Simulation summary

Crystal  Space group  System  Functional  Remark  Result
Sc2Pd2Ge3(110) slab  Cmcm, orthorhombic  7.8 Å slab  DFT (PBEsol)  -  mean density of states in a window of roughly ±0.2 eV centred on E_F 0.600 states/eV per atom
In5Sn6(110) slab  C2/m, monoclinic  5.4 Å slab  HSE06 hybrid DFT  -  mean density of states in a window of roughly ±0.2 eV centred on E_F 0.409 states/eV per atom
Cu5Zn2Al(100) slab  I4/mmm, tetragonal  5.6 Å slab  HSE06 hybrid DFT  doubtful  mean density of states in a window of roughly ±0.2 eV centred on E_F 0.234 states/eV per atom
Mg3Sc4Hf  P4/mmm  (110) surface, 9.1 Å film  optB88-vdW  -  mean density of states in a window of roughly ±0.2 eV centred on E_F 1.356 states/eV per atom
Zr2GaC  R3m, rhombohedral  -  vdW-DF3-opt1  -  mean density of states in a window of roughly ±0.2 eV centred on E_F 0.399 states/eV per atom; Fermi-surface average of v_F 4.200 10⁵ m/s
Ta2Mo(11-20) slab  P-3m1, trigonal  9.1 Å slab  vdW-DF3-opt1  -  mean density of states in a window of roughly ±0.2 eV centred on E_F 0.976 states/eV per atom
Mn2AlSi  I4/mmm, tetragonal  -  AM05  -  mean density of states in a window of roughly ±0.2 eV centred on E_F 0.564 states/eV per atom; Fermi-surface average of v_F 4.711 10⁵ m/s; spin polarization near the Fermi level -38.85 %; largest on-site spin moment 2.058 μ_B
VRuCoGa  F-43m, cubic  -  DFT-LDA  -  mean density of states in a window of roughly ±0.2 eV centred on E_F 1.052 states/eV per atom; Fermi-surface average of v_F 1.693 10⁵ m/s; spin polarization near the Fermi level 61.94 %; largest on-site spin moment 0.606 μ_B
LaNi3Zn2  -  (110) surface slab, ~12 Å thick, indexed on the ordered crystal's axes, outermost Ni replaced by Cu  r2SCAN meta-GGA  -  mean density of states in a window of roughly ±0.2 eV centred on E_F 0.454 states/eV per atom
Ta3TiC4  I4/mmm, tetragonal  -  TM  -  mean density of states in a window of roughly ±0.2 eV centred on E_F 0.308 states/eV per atom
Ni4Al  -  (001) film, about 7 Å thick, with In for the outermost Al  HSE06 hybrid DFT  doubtful: the cells may be in different spin or electronic states, so their differences needn't come from the stated change  mean density of states in a window of roughly ±0.2 eV centred on E_F 0.271 states/eV per atom; spin polarization near the Fermi level 14.93 %; largest on-site spin moment 0.859 μ_B
NaO3  Imm2, orthorhombic  -  vdW-DF  -  mean density of states in a window of roughly ±0.2 eV centred on E_F 0.358 states/eV per atom; Fermi-surface average of v_F 2.099 10⁵ m/s
Ti3RhZn2(110) slab  P4mm, tetragonal  4.4 Å slab  BLYP  -  mean density of states in a window of roughly ±0.2 eV centred on E_F 1.262 states/eV per atom
MgLaPd4In2  R-3m  (11-20) surface, 11.3 Å film  DFT-LDA  -  mean density of states in a window of roughly ±0.2 eV centred on E_F 0.525 states/eV per atom
Ti4RuAg  P4/mmm  (110) surface, 6.4 Å film  r2SCAN+D3(BJ)-ATM  -  mean density of states in a window of roughly ±0.2 eV centred on E_F 1.226 states/eV per atom
Zr6InC(11-20) slab  R-3, rhombohedral  8.5 Å slab  r2SCAN+SOC  -  mean density of states in a window of roughly ±0.2 eV centred on E_F 1.102 states/eV per atom
Ba5Mg(110) slab  P4/mmm, tetragonal  9.2 Å slab  HISS  -  mean density of states in a window of roughly ±0.2 eV centred on E_F 1.280 states/eV per atom
Y2Mo2Ge2C  C2/m, monoclinic  -  r2SCAN meta-GGA  -  mean density of states in a window of roughly ±0.2 eV centred on E_F 0.256 states/eV per atom
Ta4In  I4/m, tetragonal  -  WC  -  mean density of states in a window of roughly ±0.2 eV centred on E_F 0.764 states/eV per atom
TiPdIn  -  (10-10) surface slab, around 8 Å in thickness  HSE06 hybrid DFT  doubtful: the average over energy may be far from the value at the Fermi level itself, and can even change the other way  mean density of states in a window of roughly ±0.2 eV centred on E_F 0.783 states/eV per atom
Ti2Nb2CN3  C2/m, monoclinic  -  HSE06 hybrid DFT  -  mean density of states in a window of roughly ±0.2 eV centred on E_F 0.250 states/eV per atom
La5AgZn4  -  (110) surface slab, ≈8 Å thick, Ag → Li substitution at the outermost Ag sites  DFT (PBEsol)  -  mean density of states in a window of roughly ±0.2 eV centred on E_F 1.046 states/eV per atom
Ta3W2Mo  P3m1  (11-20) surface, 4.6 Å film  DFT (PBEsol)  -  mean density of states in a window of roughly ±0.2 eV centred on E_F 1.244 states/eV per atom
Pt2PdTe6  -  (11-20) surface slab, thickness ≈ 10 Å, indexed as {10-10} in the underlying hexagonal cell, S substituted for the outermost Te  DFT (PBEsol)  -  mean density of states in a window of roughly ±0.2 eV centred on E_F 0.609 states/eV per atom